{"formula": "HfIrCoIn", "sg": "F-43m, no. 216", "case": "(110) face, 4.5 Å film", "xc": "DFT-PBEsol", "max. atomic spin moment m_s [Bohr magnetons]": 0.000}
{"formula": "Sr2UCu2S5", "sg": "C2/m", "xc": "DFT-HSE06", "max. atomic spin moment m_s [Bohr magnetons]": 1.871}
{"formula": "SrRhF6", "sg": "R-3m, no. 166", "case": "(11-20) face, 3.6 Å film", "xc": "HISS", "max. atomic spin moment m_s [Bohr magnetons]": 0.723}
{"formula": "PuRu2Si2", "sg": "I4/mmm, no. 139", "case": "(100) face, 4.1 Å film", "xc": "DFT-HSE06", "remark": "doubtful: the result may have an error that comes from the set-up or the analysis", "max. atomic spin moment m_s [Bohr magnetons]": 4.877}
{"formula": "ordered VSnS2.5Se1.5", "sg": "Cm, no. 8", "case": "2D sheet, 2 layers", "xc": "HSE06+D3(BJ)", "remark": "doubtful: the cells may be in different spin or electronic states, so their differences needn't come from the stated change", "max. atomic spin moment m_s [Bohr magnetons]": 1.720}
{"formula": "YFeF6", "sg": "Fm-3m, no. 225", "case": "(001) face, 12.3 Å film", "xc": "TASK", "max. atomic spin moment m_s [Bohr magnetons]": 4.413}
{"formula": "LiSrHTa2O7", "sg": "Ama2, no. 40", "case": "Ru(Ta) (6-fold site), 12.5% Ru", "xc": "DFT-HSE06", "remark": "doubtful: differences from other cells or methods may come from unequal k-meshes, smearings or other settings", "max. atomic spin moment m_s [Bohr magnetons]": 1.746}
{"formula": "BaMoF6", "sg": "R-3m, no. 166", "case": "(11-20) face, 3.7 Å film", "xc": "HISS", "max. atomic spin moment m_s [Bohr magnetons]": 1.298}
{"formula": "MgMn2F6", "sg": "R-3, no. 148", "case": "(10-11) face, 9.2 Å film", "xc": "DFT-PBEsol", "max. atomic spin moment m_s [Bohr magnetons]": 4.232}
{"formula": "Fe4Pd4Ni", "sg": "I4/mmm, no. 139", "case": "(001) face, 5.4 Å film", "xc": "HISS", "max. atomic spin moment m_s [Bohr magnetons]": 3.519}
{"formula": "Cr3N2", "sg": "R-3c, no. 167", "case": "V(Cr)[0], 40-atom cell", "xc": "DFT-r2SCAN", "remark": "doubtful", "max. atomic spin moment m_s [Bohr magnetons]": 2.269}
{"formula": "nickel sulphate", "sg": "Cmcm, no. 63", "xc": "TASK", "remark": "not the ground state", "max. atomic spin moment m_s [Bohr magnetons]": 1.765, "experiment": "ordered moment = 2.1 μB (CrVO4 type, for Ni, neutron diffraction)"}
{"formula": "Li2EuGeS4", "sg": "I-42m, no. 121", "xc": "HISS", "max. atomic spin moment m_s [Bohr magnetons]": 6.946}
{"formula": "ordered Zr0.5Ti0.5I2.5Br0.5", "sg": "Cm, no. 8", "xc": "optB88-vdW", "remark": "doubtful: the k-mesh, or the interpolation on it, may be too coarse", "max. atomic spin moment m_s [Bohr magnetons]": 0.802}
{"formula": "HoVO4", "sg": "I41/amd", "xc": "PBEsol+U+SOC", "max. atomic spin moment m_s [Bohr magnetons]": 3.827, "maximum absolute local orbital moment [Bohr magnetons]": 3.349}
{"formula": "Sr2CuF6", "sg": "Cmce", "case": "Li substituting for Cu, 1 in 4", "xc": "DFT-PBEsol", "max. atomic spin moment m_s [Bohr magnetons]": 0.520}
{"formula": "T′-lanthanum cuprate", "sg": "I4/mmm, no. 139", "case": "Mo(La), 1 in 10", "xc": "DFT-HSE06", "remark": "doubtful: the result may have an error that comes from the set-up or the analysis", "max. atomic spin moment m_s [Bohr magnetons]": 0.579}
{"formula": "VPd3", "sg": "Pm-3m", "case": "Ge substituting for Pd, 1 in 24", "xc": "DFT-r2SCAN", "max. atomic spin moment m_s [Bohr magnetons]": 1.920}
{"formula": "AgNi2GaF8", "sg": "Cmmm, no. 65", "xc": "DFT-HSE06", "max. atomic spin moment m_s [Bohr magnetons]": 1.810}
{"formula": "VMnAl2", "case": "thin film exposing the (110) face, about 12 Å thick", "xc": "BEEF-vdW", "remark": "doubtful", "max. atomic spin moment m_s [Bohr magnetons]": 2.101}
{"formula": "Al2MnWO8", "sg": "Cmmm, no. 65", "case": "(100) face, 9.3 Å film", "xc": "HISS", "max. atomic spin moment m_s [Bohr magnetons]": 3.604}
{"formula": "Hf2WTiO8", "sg": "Imm2, no. 44", "case": "(100) face, 10.0 Å film", "xc": "DFT-HSE06", "max. atomic spin moment m_s [Bohr magnetons]": 0.927}
{"formula": "Zn13AgTi14O42", "sg": "R3", "xc": "DFT-r2SCAN", "max. atomic spin moment m_s [Bohr magnetons]": 0.423}
{"formula": "CaB2S4", "sg": "Cc, no. 9", "case": "B(S)[0] (site 2 of 4), 42-atom cell", "xc": "DSH", "remark": "doubtful: the result may have an error that comes from the set-up or the analysis", "max. atomic spin moment m_s [Bohr magnetons]": 0.225}